{"compound": "the gas-phase reaction Al(CH2CHCH2)(N(CH3)2)2 → Al(CH2CHCH2)(N(CH3)2) + N(CH3)2", "method": "ωB97M-V//PBE0-D3(BJ)", "remark": "not checked against measurements", "298 K enthalpy of reaction [kJ mol⁻¹]": 390.3}
{"compound": "loss of one H atom from adsorbed N2H4 to the Mo(110) surface, leaving NH2NH* and H*, at a fluorine precoverage of 10.7 atoms per nm²", "system": "1.12 nm² of surface per periodic cell", "method": "rev-vdW-DF2", "remark": "this method missed its lab check on clean surfaces' barriers; the layer has a lower arrangement that the search missed; the layer rearranges into a higher form than its reference, and a lower one may exist", "activation barrier relative to the adsorbed reactant [eV]": 1.10, "reverse activation barrier from the separately adsorbed products [eV]": 1.76, "ΔEa,app (covered − clean), with gas-phase reference states [eV]": 0.08}
{"compound": "4-layer stack of InSe in AbbA BccB CaaC AbbA stacking", "system": "stacking listed bottom to top, anions in uppercase, symmetric dual-gate doping, electronic temperature 300 K, fixed atomic positions, step = top minus bottom vacuum potential, both extrapolated to the midplane between the outermost atoms", "method": "r2SCAN+rVV10", "remark": "this method missed its lab check", "out-of-plane potential step at hole sheet concentration ps = 3×10¹³ cm⁻² [mV]": -6.7, "out-of-plane potential step at hole sheet concentration ps = 1×10¹³ cm⁻² [mV]": -4.3, "out-of-plane potential step at hole sheet concentration ps = 0.3×10¹³ cm⁻² [mV]": -2.9, "electrostatic potential step without doping [mV]": -2.1, "electrostatic potential difference across the stack at an electron concentration of 0.3×10¹³ cm⁻² [mV]": -5.2, "electrostatic potential difference across the stack at an electron concentration of 1×10¹³ cm⁻² [mV]": -10.4}
{"compound": "3C-SiC (F-43m) with P on 3.12% of the Si sites (1.5×10²¹ cm⁻³)", "system": "periodic array of neutral dopants, at the undoped r2SCAN lattice, no spin-orbit coupling", "method": "LAK on r2SCAN geometries", "remark": "not checked against measurements", "Fermi level relative to the conduction band minimum of the undoped host at the same electron concentration with a jellium background [eV]": 0.631}
{"compound": "H-covered InP(110) at a coverage of 12.2 H atoms/nm², starting from the clean surface", "system": "reaction 1/2 H2(g) → H(surface), surface unit cell of 1.47 nm²", "method": "(RPA+rSE)@PBEsol//r2SCAN+rVV10", "remark": "r2SCAN+rVV10 missed its lab check on metals; a rebuilt layer, which a real surface needn't reach", "mean energy change of the reaction on going from zero to this coverage [eV]": 0.01}
{"compound": "NH₂/H-terminated Si(100)-(2×1) (one of each per dimer, all NH₂ on one side of the row)", "system": "etch step (*Si)2(*SiH)Si(NH2) + HF(g) + H2O(g) → (*Si)2SiF(NH2) + *SiH2 + H2O(g) (HF breaking the Si-Si dimer bond, with H2O as the proton's relay), 1.18 nm² supercell", "method": "r2SCAN+rVV10", "remark": "its k-points omit Γ, so the gap may be too wide", "vacuum-aligned HOMO level of the starting slab [eV]": -4.54, "LUMO level of the slab before the etch step (E_vac = 0) [eV]": -3.02, "E_HOMO − E_vac of the slab (after the step, any gaseous product desorbed) [eV]": -4.52}
{"compound": "one Cl atom replacing one O atom in amorphous In-Ga-Zn oxide (In:Ga:Zn atomic ratio 1:1:4)", "system": "O site originally coordinated by Ga (1.84 Å), two Zn (1.99 and 2.25 Å) and In (2.18 Å)", "method": "HISS", "remark": "a learned potential made the glass; not checked against measurements; one site in one model", "(+/-) level's depth below the conduction band minimum [eV]": -0.15}
{"compound": "Cr + Fe system (two neutral atoms in free space)", "system": "lowest state found, referenced to the free atoms", "method": "scalar-relativistic Hartree-Fock", "remark": "not checked against measurements", "two-body interaction energy at 0.2 Å separation [eV]": 11452.8, "two-body interaction energy at 0.25 Å separation [eV]": 6950.3, "two-body interaction energy at 0.3 Å separation [eV]": 4447.4, "two-body interaction energy at 0.35 Å separation [eV]": 3003.2, "two-body interaction energy at 0.4 Å separation [eV]": 2125.3, "two-body interaction energy at 0.45 Å separation [eV]": 1542.9}
{"compound": "CdSe", "space_group": "P63mc", "system": "prismatic stacking fault on (11-20), with a shift of 1/2[1-101], repeated every 31 Å", "method": "r2SCAN meta-GGA", "remark": "not checked against measurements; a shift away from the gap comes only from the repetition", "computed band-gap shrinkage [eV]": 0.029, "valence-band offset relative to the perfect crystal (positive when the edge is higher) [eV]": 0.056, "conduction-band-edge shift with respect to the defect-free crystal, ΔE_CBM [eV]": 0.027}
{"compound": "a-SiC:H with 42 at.% H (modeled as Si₄₀C₄₄H₆₀)", "system": "one Kr atom", "method": "rev-vdW-DF2 on r2SCAN+rVV10 geometries", "remark": "not checked against measurements; the glass is a bond-switching model", "E(host + gas) − E(host) − E(free gas) at the most stable site (median of 5 cells) [eV]": 0.25}
{"compound": "gas-phase dissociative ionization e⁻ + InMe2(iPr) → InMe2⁺ + iPr + 2 e⁻", "method": "PBE0-D3(BJ)//ωB97X-D3(BJ)", "remark": "not checked against measurements", "thermochemical onset at 0 K [eV]": 7.94}
{"compound": "Ag", "space_group": "Fm-3m", "system": "A step (close-packed, with a square microfacet) on the (111) surface, unreconstructed, one layer high, from the vicinal (557) surface with terraces 14.1 Å wide", "method": "LDA on rescaled PBEsol geometries", "remark": "the same calculation in r2SCAN+rVV10 missed its lab check; not converged with the slab's thickness or the k-mesh", "energy to form one repeat length of step edge [meV]": 273, "step line energy [meV/Å]": 96.6}
{"compound": "the gas-phase reaction BMe3(NH3) → BMe3 + NH3", "method": "a collision-limit estimate on ωB97M-V//PBE0-D3(BJ)", "remark": "not checked against measurements", "log10 of an upper bound on the high-pressure rate constant in s⁻¹ at 200 °C": 12.8}
{"compound": "Ne + Tc system (two neutral atoms in free space)", "system": "lowest electronic state located, positive if the negative end points away from Tc", "method": "scalar-relativistic r2SCAN", "dipole moment μ at an interatomic distance of 1.8 Å [D]": -3.01, "dipole moment μ at an interatomic distance of 2 Å [D]": -2.33, "dipole moment μ at an interatomic distance of 2.2 Å [D]": -1.79, "dipole moment μ at an interatomic distance of 2.4 Å [D]": -1.35, "dipole moment μ at an interatomic distance of 2.6 Å [D]": -0.98, "dipole moment μ at an interatomic distance of 2.8 Å [D]": -0.70}
{"compound": "H-transfer step from adsorbed CH₃C(CH₂)(CH₃)NH₂ to the Ru(0001) surface, CH₃C(CH₂)(CH₃)NH₂* → CH₃C(CH)(CH₃)NH₂* + H*", "method": "r2SCAN+rVV10//rev-vdW-DF2", "remark": "not checked against measurements", "ΔE_rxn (species adsorbed separately) [eV]": -0.37}
{"compound": "gas-phase reaction BMe2(OPh) → BMe2 + OPh", "method": "CCSD(T)//PBE0-D3(BJ)", "remark": "not checked against measurements", "BDE at 298 K [kJ mol⁻¹]": 496.1}
{"compound": "gaseous SiHClI2", "system": "name: chlorodiiodosilane", "method": "ωB97M-V//ωB97X-D3(BJ)", "weight of I-centered 5p orbitals in the vertical-ionization hole orbital [%]": 98, "root-mean-square radius of the orbital emptied on vertical ionisation [angstrom]": 2.5}
{"compound": "gas-phase dissociation AcOtBu⁺ → (CH3)3COC(O)CH2 + H⁺", "system": "parent molecule: tert-butyl acetate", "method": "ωB97M-V//ωB97X-D3(BJ)", "remark": "not checked against measurements", "ΔE of dissociation at 0 K [eV]": 8.12}
{"compound": "a-InGaZnO (In:Ga:Zn = 1:2:1)", "system": "In atom (bonded to 5 O; 3.63 Å from the defect) at an O vacancy holding two H (charge 0; as two H on metals; the missing O was bonded to 1 In, 2 Ga and 1 Zn; nearest metals Ga at 1.8 Å, Ga at 2.1 Å, In at 2.1 Å, Zn at 2.6 Å and Zn at 3.6 Å)", "method": "r2SCAN meta-GGA", "remark": "not checked against measurements; a learned potential made the glass; with the core hole its sign may differ", "ΔEB(In 1s, initial state) with respect to the pristine-film In average [eV]": 0.30, "initial-state indium 1s core-electron binding energy minus that of the same atom without the defect [eV]": 0.01}
{"compound": "aqueous reaction SiF3(Si(SiH3)3) + H2O2 → SiF3(OSi(SiH3)3) + H2O", "system": "undissociated solutes at 1 mol L⁻¹ in pure water, no explicit solvent molecules", "method": "PBE0-D3(BJ)/SMD//B3LYP-D4", "remark": "checked against only a few measurements", "G(products) − G(reactants) at 25 °C [kJ mol⁻¹]": -474.6}
{"compound": "perovskite polymorph of LaLuO₃", "system": "(001) layer biaxially strained by +1%, P21/m space group", "method": "DD-PBE0 on r2SCAN+rVV10 geometries", "remark": "not checked against measurements; 4f levels left out", "computed bandgap energy [eV]": 7.0}
{"compound": "one C atom replacing O in a W(110)/m-HfO₂(010)/W(110) heterostructure enriched in O by 5.6 atoms/nm²", "system": "at interface 1, 1.5 Å away from the last atomic plane of the electrode, bonded to 2×Hf and 2×W, 9.4×10¹³ cm⁻²", "method": "LAK", "remark": "one site in one model; only its sign was checked against measurements", "ΔSBH for electrons (positive = increase in effective work function) [eV]": 0.11}
{"compound": "titanium nitride (TiN)", "space_group": "Fm3̄m", "system": "free-standing (100) nanofilm (thickness 2.33 nm), 11 atomic layers thick, [011] transport direction, T = 300 K", "method": "PBEsol on rescaled r2SCAN geometries", "remark": "not checked against measurements", "ballistic conductance per unit width at E − EF = -0.2 eV [G₀/nm]": 34.1, "ballistic conductance per unit width at E − EF = -0.1 eV [G₀/nm]": 35.5, "ballistic conductance per unit width at E − EF = +0.1 eV [G₀/nm]": 37.1, "ballistic conductance per unit width at E − EF = +0.2 eV [G₀/nm]": 38.1}
{"compound": "C + O system (two neutral atoms in free space)", "system": "lowest state found, referenced to the free atoms", "method": "scalar-relativistic Hartree-Fock", "remark": "not checked against measurements", "two-body interaction energy at 0.05 Å separation [eV]": 9980.0, "two-body interaction energy at 0.07 Å separation [eV]": 6398.7, "two-body interaction energy at 0.1 Å separation [eV]": 3848.9, "two-body interaction energy at 0.125 Å separation [eV]": 2717.8, "two-body interaction energy at 0.15 Å separation [eV]": 1997.9, "two-body interaction energy at 0.2 Å separation [eV]": 1171.1}